First-principles data

Task: estimate the DFT (PBEsol) result for the neutral point defect Sb_P in Al₂In₂PSb₃ in P4̄m2 (pure-element reservoirs, 32-atom supercell).
Answer: defect formation energy 0.2 eV

Q: What does DFT (r2SCAN) give for the neutral point defect Vac_Pt (next to 6 Pt and 6 Rh) in Pt₅Rh₃ in C2 (32-atom cell, Pt-rich growth conditions)?
A: The defect formation energy is 1.1 eV.

Task: estimate the MACE-MPA-0 (machine-learned potential) result for the neutral point defect Ir_Zn in Hf₄Ir₃Zn in I4/mmm (pure-element reservoirs, 32-atom supercell).
Answer: defect formation energy -1.2 eV

Task: estimate the r2SCAN+SOC result for the neutral point defect Vac_W in GaNi₆W in P4/mmm (pure-element reservoirs, 32-atom supercell).
Answer: defect formation energy 0.9 eV

Q: What does DFT (PBEsol) give for the neutral point defect Vac_Hf (11-fold site) in As₂CuHf₆ in P31m (pure-element reservoirs, 27-atom supercell)?
A: The defect formation energy is 3.1 eV.

Q: What does DFT (r2SCAN) give for a neutral Ga vacancy (site 1 of 2) in InGaN2 in Pc (32-atom cell, from the pure elements)?
A: The defect formation energy is 7.3 eV.

Task: estimate the hybrid DFT (HSE06) result for a neutral O vacancy (4-fold site) in Sr3Sc2Cu2O5Se2 in I4/mmm (28-atom cell, from the pure elements) (remark: doubtful: it includes the strain energy of another functional's geometry).
Answer: defect formation energy 6.4 eV

Q: What does hybrid DFT (HSE06) give for the neutral point defect Te_Zn (site 2 of 2) in HgTe₂Zn in C222 (pure-element reservoirs, 24-atom supercell) (remark: doubtful: it includes the strain energy of another functional's geometry)?
A: The defect formation energy is 2.9 eV.